Calculated properties

* CdCuV2O7 [C2]: r²SCANh magnetization M 0.1 Bohr magnetons per atom